DFT results

formula; case; functional; remark; result
corundum (Al2O3); Si(Al), net spin moment: 0 μB for charge +1, 1 μB for charge 0; HISS + one-dimensional multiphonon theory with HSE06 coupling; "one charge is never the lowest (negative U); from an extrapolated curve; other routes probably dominate; such values missed their lab check badly, and real capture can be far faster"; direct multiphonon electron capture cross-section at 300 K, charge state +1 7.7e-18 cm²
bare, unpassivated (001) surface of the C54 polymorph of TiSi2; Ta atom (bonded to 5 N) of intact adsorbed Ta(NMe2)5, surface concentration Γ = 0.64 nm⁻²; r2SCAN ΔSCF on r2SCAN+rVV10 geometries; "its lab check passed, but had no case like this; the thin slab distorts; the surface is metastable, as it has a lower form; its calibration, in a metal, may not carry over; at best metastable, as a reacted form is lower; a charge-transfer final state, so the main line may lie higher; less sure for a transition metal in a compound"; Ta 4f7/2 core-level binding energy (CLBE, Fermi-level reference, aligned to one measured peak) 24.99 eV
Si; Sn(Si)–Zn(Si) pair, net spin moment: 0 μB for charge 0, 1 μB for charge -1; HISS; such values missed their lab check; "photoluminescence linewidth at 0 K for recombination of a conduction-band electron with the defect in charge state 0 0.13 eV; full width at half maximum of the emission band at 0 K for hole capture at charge -1 0.12 eV"
amorphous multicomponent oxide with In, Ga and Zn cations in a mole ratio of 1:1:4; "O atom (bonded to 1 In and 3 Zn; 3.29 Å from the defect) at an O vacancy (charge 0; the missing O was bonded to 1 In and 2 Zn; nearest metals Zn at 1.6 Å, Zn at 1.7 Å, In at 1.8 Å, Zn at 2.8 Å and In at 3.0 Å)"; HSE06 on r2SCAN geometries; "such values missed their lab check; a learned potential made the glass"; C_Q(¹⁷O) -1.31 MHz
gaseous Mn(SiH3)(CO)4⁺; doublet, rearranged, cation of: tetracarbonyl(silyl)manganese; ωB97X-D3(BJ); -; "charge on the Mn atom from Hirshfeld population analysis (HPA) 0.03 e; Hirshfeld N_α − N_β for the Mn atom 0.95"
adsorbate-free Pt(111); Al atom (bonded to 9 Pt of the surface) of the adsorbed product of the step AlMe2* → AlMe* + Me* (earlier: AlMe3 monomer dissociates at its bond to Me), surface concentration Γ = 0.94 nm⁻²; RPBE ΔSCF on r2SCAN+rVV10 geometries; "not checked against measurements; one Me had left the Al atom beforehand, which the equation doesn't show; the program warned about the relaxation's electronic state; the product may have lower forms"; core-level Al 2p3/2 binding-energy shift (relative to Al bonded to 3 C in gaseous AlMe3, after adding the adsorbate-free surface's work function) -0.95 eV
(101) surface of α-cristobalite SiO2 with a single-silanol density of 4.9 nm⁻²; "Cl atom (bonded to In; accepting 2 H bonds from O) of intact adsorbed InMe2Cl, surface concentration Γ = 0.61 nm⁻²"; PBEsol ΔSCF on r2SCAN+rVV10 geometries; its lab check passed, but had no case like this; Cl 2p3/2 core ionization energy (relative to the vacuum level of the surface with no adsorbate, calibrated using one experimental peak) 204.10 eV
reaction Cu(acac)2(g) + 15 H2O2(g) → Cu(s) + 2 CH2CO(g) + 6 CO2(g) + 20 H2O(g); acac: acetylacetonate; RPBE//rev-vdW-DF2; this method missed its lab check, putting depositions too far uphill; "electronic contribution to the reaction energy -45.77 eV; reaction free energy at 200 °C with each gas at 1 bar -54.38 eV; reaction free energy at 300 °C with each gas at 1 bar -56.05 eV; reaction free energy at 400 °C with each gas at 1 bar -57.68 eV"
monoclinic Ga2O3; In(Ga)–H(i) pair, charge +1, on the Ga site with 6 O at 1.94 to 2.07 Å, atom: In with 6 O at 2.06 to 2.26 Å, part of the defect; r2SCAN ΔSCF; such values missed their lab check, which had only other elements; "In 3d XPS chemical shift vs. In on the Ga site (q = 0) 0.72 eV; initial-state term of ΔE_B(In 3d) (reference: In on the Ga site, defect charge 0) 0.72 eV; core-hole screening contribution to the In 3d binding-energy shift with respect to substitutional In_Ga with charge 0 0.00 eV"
GaN (0001) slab carrying 0.75 F per top Ga; reaction Ga(hfac)2* + F* + Hhfac(g) → Ga(hfac)3* + HF(g) at a top Ga atom (originally bonded to 3 N and 3 F), 1.40 nm² surface cell; RPBE//r2SCAN+rVV10; "not checked against measurements; a state may be metastable; crowded by its periodic images; the polar slab has an unscreened field"; reaction energy of the ligand's uptake 1.40 eV
adsorbed HBr on clean GaP(110); undissociated, 0.80 molecules/nm²; rev-vdW-DF2//r2SCAN+rVV10; "the same calculation in r2SCAN+rVV10 missed its lab check; at best metastable, as a reacted form is lower in r2SCAN+rVV10"; E_ad (negative values indicate attraction to the surface) -0.36 eV
non-crystalline HfO2 carrying 6.7 OH per nm² of surface; "surface Hf atom (bonded to 6 O, and to N of the adsorbate; 3.2 Å below the adsorbate-free surface's top heavy atom) beside intact adsorbed tBuNH2, surface concentration Γ = 0.84 nm⁻²"; HSE06 ΔSCF on r2SCAN+rVV10 geometries; "its lab check passed, but had no case like this; one small patch, and a learned potential made the glass; less sure for a transition metal in a compound"; Hf 4f7/2 binding energy shift relative to the substrate peak 0.22 eV
amorphous multicomponent oxide with In, Ga and Zn cations in a mole ratio of 1:2:1; "Zn atom (bonded to 3 O and 1 H; to 4 O without the defect; 1.77 Å from the defect) at interstitial H (charge -1; as H on metal; nearest metals Zn at 1.6 Å, Zn at 1.8 Å, Zn at 2.9 Å, In at 3.3 Å and Ga at 3.5 Å)"; r2SCAN; "such values missed their lab check; a learned potential made the glass; usually not the lowest form at this charge; includes a lasting rearrangement of the glass"; "⁶⁷Zn quadrupolar coupling constant C_Q 20.0 MHz; asymmetry parameter η of the electric field gradient tensor 0.68"
O/Mo(110) (2×1), 0.5 ML in threefold hollow sites; "band of the symmetric Mo-N stretch of NH bonded to two Mo and N (mixed with the skeletal bend at NH bonded to two Mo and N; one mode per cell) at the reacting site after the step N2H4 → NHNH2* + H* (N2H4 dissociates at a bond to H), cell area 1.1 nm²"; PBEsol; "such values missed their lab check in r2SCAN+rVV10; the product may have lower forms"; harm. freq. 530 cm^-1
amorphous In-Ga oxide (In:Ga = 2:1); "Ga atom (bonded to 6 O; to 5 O without the defect; 2.41 Å from the defect) at interstitial H (charge +1; as a hydroxyl; nearest metals Ga at 2.4 Å, In at 2.6 Å, Ga at 2.9 Å, In at 2.9 Å and In at 3.1 Å)"; LAK on r2SCAN geometries; "such values missed their lab check; a learned potential made the glass"; ⁷¹Ga quadrupole coupling constant (C_Q) 17.4 MHz
Sn-doped Σ7 (321)[-111] symmetric tilt grain boundary in fcc Rh; one solute per 0.81 nm² of boundary area; RPBE; only its sign in r2SCAN was checked against measurements; Rice-Wang strengthening energy per solute atom (positive = strengthening, negative = embrittling), solute left at its as-cleaved site -1.13 eV
amorphous Ga-Zn oxide (Ga:Zn = 1:5); "Zn atom (bonded to 3 O; to 4 O without the defect; 1.90 Å from the defect) at an O vacancy (charge 0; the missing O was bonded to 4 Zn; nearest metals Zn at 1.5 Å, Zn at 1.8 Å, Zn at 1.9 Å, Zn at 2.5 Å and Zn at 3.3 Å)"; r2SCAN; "such values missed their lab check; a learned potential made the glass"; "⁶⁷Zn quadrupolar coupling constant C_Q -13.7 MHz; asymmetry parameter η of the electric field gradient tensor 0.57"
NiF2(110) facet; reaction NiBr* + F* + HBr(g) → NiBr2* + HF(g) at a top Ni atom (originally bonded to 5 F), 1.20 nm² surface cell; RPBE//r2SCAN+rVV10; "not checked against measurements; a state may be metastable"; reaction energy of the ligand's uptake -0.33 eV
Cl at the Σ9 (221)[1-10] symmetric tilt grain boundary in bcc W; 1.11 solute atoms/nm²; r2SCAN; this method missed its lab check; minimum segregation energy over all sites, relative to the most stable bulk W site (negative if bound) -3.49 eV
V(110)/wz-GaN(0001)/V(110) heterostructure under short-circuit conditions; 8 cation planes, bcc V electrodes strained to the film, single domain; RPBE on r2SCAN+rVV10 geometries; "not checked against measurements; an interface reacted; a band edge is near the Fermi level in r2SCAN+rVV10, so carriers may spill into the film"; out-of-plane electric field in the film (negative when opposite to the polarization) 5.9 MV/cm
Ti-alloyed polar Pca2₁ HfO2 with Ti on 6.25% of cation sites; Hf30Ti2O64 SQS supercell, one configuration, matched to the polar phase's (001) plane at +1% biaxial strain, own lowest-energy orientation; r2SCAN; not checked against measurements; "short lattice constant of the pseudocubic cell 4.994 Å; median of the three pseudocubic lattice parameters 5.061 Å; largest of the three pseudocubic cell lengths 5.295 Å"
net deposition reaction of MoSi2(s) from Mo(N(CH3)2)4(g) and 2 SiH3CH3(g), releasing 4 CH3NCH2(g), 4 H2(g) and 2 CH4(g); -; RPBE//rev-vdW-DF2; this method missed its lab check, putting depositions too far uphill; "electronic contribution to the reaction energy 0.30 eV; reaction free energy at 200 °C with each gas at 1 bar -4.68 eV; reaction free energy at 300 °C with each gas at 1 bar -5.58 eV; reaction free energy at 400 °C with each gas at 1 bar -6.49 eV"
amorphous multicomponent oxide with In, Ga and Zn cations in a mole ratio of 3:1:1; "O atom (bonded to 2 In and 2 Zn; 3.13 Å from the defect) at an O vacancy (charge 0; the missing O was bonded to 3 In and 1 Zn; nearest metals In at 2.0 Å, In at 2.1 Å, Zn at 2.5 Å, In at 2.7 Å and Zn at 2.9 Å)"; r2SCAN; "not checked against measurements; a learned potential made the glass; it may ionize in a larger cell; with the core hole its sign may differ"; "initial-state ΔBE(O 1s) vs. the O mean in the defect-free film 0.53 eV; defect-induced initial-state shift in the O 1s binding energy of the same atom 0.18 eV"
oxygen vacancy (V_O) in the vicinity of the HfO2/GaAs(110) interface; 4.2 Å into the amorphous HfO2 from interface 1, the upper (110) face of GaAs against HfO2, at a site bonded to 4 Hf, Fermi level at the VBM of GaAs, against O2 molecules; r2SCAN; "one site in one model; the defect moves or rebonds away from this site; a lower structure may be missing; not checked against measurements"; defect formation energy E_f for q = +2 4.16 eV